Compound & Space group & System & Method & Remark & HSE06 hydrogen interstitial migration energy for three-dimensional diffusion [eV] \\
\hline
theta-Al2O3 & C2/m & - & a search for hops corrected in HSE06 (with a learned potential, which alone relaxed some or all structures) & - & 1.308 \\
double perovskite Ba$_{2}$InNbO$_{6}$ & - & ion: H, by: interstitial, directions: 3 & a search for hops corrected in HSE06 (with a learned potential, which alone relaxed some or all structures) & - & 0.42 \\
K$_{2}$Ge$_{2}$O$_{5}$ & C2/c & ion: H, by: interstitial, directions: 3 & HSE06 (on a learned potential's structures, which DFT didn't relax again where its forces were small, with any size correction from that potential's own relaxations, and in HSE06's lattice) & here with no correction for the supercell's size & 0.53 \\
SmAsO$_{4}$ & I4$_{1}$/a & ion: H, by: interstitial, directions: 3 & a search for hops corrected in HSE06 (with a learned potential, which alone relaxed some or all structures) & - & 0.464 \\
LiNbO3-type ZnGeO3 & R3c & - & a search for hops corrected in HSE06 (with a learned potential, which alone relaxed some or all structures) & - & 0.827 \\
CaSn(BO3)2 & R-3 & ion: H, by: interstitial, directions: 3 & a search for hops corrected in HSE06 (with a learned potential, which alone relaxed some or all structures) & - & 0.936 \\
LiNbO3-type ZnSnO$_{3}$ & R3c & - & a search for hops corrected in HSE06 (with a learned potential, which alone relaxed some or all structures) & - & 0.861 \\
Sc$_{3}$Al$_{5}$O$_{12}$ & Ia$\bar{3}$d & - & a search for hops corrected in HSE06 (with a learned potential, which alone relaxed some or all structures) & - & 0.714 \\
Mg1 O6 Sr2 U1 & P2_1/c, monoclinic & ion: H, by: interstitial, directions: 3 & a search for hops corrected in HSE06 (with a learned potential, which alone relaxed some or all structures) & - & 0.383 \\
zircon-type NdVO$_{4}$ & - & - & HSE06 (on a learned potential's structures, which DFT didn't relax again where its forces were small, with any size correction from that potential's own relaxations, and in HSE06's lattice) & here with no correction for the supercell's size & 0.68 \\
MnGeO$_{3}$ ilmenite & - & - & HSE06 (on a learned potential's structures, which DFT didn't relax again where its forces were small, with any size correction from that potential's own relaxations, and in HSE06's lattice) & - & 0.813 \\
alumotantite (AlTaO$_{4}$) & - & - & a search for hops corrected in HSE06 (with a learned potential, which alone relaxed some or all structures) & - & 1.496 \\